First-principles data

r²SCAN+rVV10 predicts that one CO molecule in densified amorphous SiO2 (at one cell's bottleneck, in a ring of 8 Si and 8 O atoms, centred 1.67 Å from the nearest atom of the undisturbed glass, closest contact C to O 2.42 Å) (remark: not checked against measurements; the glass is a bond-switching model) has a barrier to permeation (highest point of the easiest path through the glass, relative to the free gas) of 1.62 eV, a barrier to diffusion (highest point of the easiest path through the glass, relative to the lowest site) of 1.83 eV and a zero-point correction to the barrier to permeation of 0.06 eV.